According to DFT-r2SCAN, LiCu₄Mg₅(SO₄)₅F₅ (space group P1̄, #2) has a bulk modulus of 65 GPa.